| Crystal | Symmetry | System | Functional | Result |
|---|---|---|---|---|
| L21 GaCu₂Sc | - | - | r2SCAN | density 6.97 g/cm³; energy above competing phases 21 meV/atom; cohesive energy 4.06 eV/atom; states at Fermi level 0.32 per eV per atom |
| orthorhombic Bi₂MgBaK₂ | Pmc2₁ | - | r²SCAN+rVV10 | density 4.90 g/cm³; cohesive energy 2.60 eV/atom |
| monoclinic CuCsF₅ | C2/m | - | r2SCAN | density 3.84 g/cm³; energy above competing phases 16 meV/atom; cohesive energy 3.17 eV/atom |
| tetragonal ReLaSi | P4/nmm | ISPIN = 1 | PBE | density 9.05 g/cm³; cohesive energy 5.95 eV/atom; states at Fermi level 0.80 per eV per atom |
| Li5V3O8 | C2 | - | r2SCAN | density 3.86 g/cm³; energy above competing phases 51 meV/atom; cohesive energy 5.31 eV/atom |
| AsSeS | P3121 | - | r2SCAN | density 3.42 g/cm³; cohesive energy 2.88 eV/atom |
| cubic IrLaH₆ | Pa3̄ | - | r2SCAN | density 7.41 g/cm³; cohesive energy 3.74 eV/atom |
| AgNi2O4 | P-1 | - | r2SCAN | density 6.01 g/cm³; energy above competing phases 13 meV/atom; cohesive energy 4.20 eV/atom |
| orthorhombic Tb₂Se₂S | Immm | - | r²SCAN+rVV10 | density 6.07 g/cm³; energy above competing phases 46 meV/atom |
| cubic RuTi₃H₈ | Pm3̄m | - | r2SCAN | density 5.03 g/cm³; energy above competing phases 22 meV/atom; cohesive energy 3.64 eV/atom; states at Fermi level 0.38 per eV per atom |
| tetragonal SnCo₄MnZr₂ | I4₁/amd | - | PBE | density 8.27 g/cm³; energy above competing phases 42 meV/atom; cohesive energy 5.23 eV/atom; states at Fermi level 0.38 per eV per atom |
| triclinic MnMgSbF₇ | P1 | - | r²SCAN+rVV10 | density 4.34 g/cm³; energy above competing phases 34 meV/atom |